formula; space group; case; theory; remark; result
monoclinic HfO2; P21/c; Mo on the Hf site, total spin moment of 2 μB in the 0 charge state and 3 μB in the -1 charge state; HISS + one-dimensional multiphonon theory with HSE06 coupling; such values missed their lab check badly, and real capture can be far faster; direct NMP electron capture cross section, 300 K, charge state 0 1.7e-16 cm²
4H-SiC; P63mc; interstitial Si, net spin 1 μB at charge +1 and 0 μB at charge 0; r2SCAN + one-dimensional multiphonon theory with HSE06 coupling; "a lower state was found; one charge is never the lowest (negative U); other routes probably dominate; such values missed their lab check badly, and real capture can be far faster"; direct NMP electron capture cross section, 300 K, charge state +1 4.2e-17 cm²
beta-Si3N4; P63/m; Ir on the Si site, total spin moment of 0 μB in the -3 charge state and 1 μB in the -4 charge state; HSE06 + one-dimensional multiphonon theory; "an unsure charge correction; other routes probably dominate; the repulsion is overstated; such values missed their lab check badly, and real capture can be far faster"; "direct NMP electron capture cross section, 300 K, charge state -3 3.2e-23 cm²; direct NMP electron capture cross section, 450 K, charge state -3 3e-22 cm²; direct multiphonon rate coefficient for electron capture at T = 300 K into the defect with initial charge q = -3 4.4e-16 cm³/s; Ea of the electron capture cross section around 300 K, defect initially in charge state -3 0.16 eV"
wurtzite GaN; -; Sb on the N site, total spin moment of 2 μB in the +2 charge state and 1 μB in the +1 charge state; r2SCAN + one-dimensional multiphonon theory with HSE06 coupling; "the spin is unsure; such values missed their lab check badly, and real capture can be far faster"; hole capture cross-section σp at 300 K via direct multiphonon emission, defect charge q = +1 before capture 1.9e-17 cm²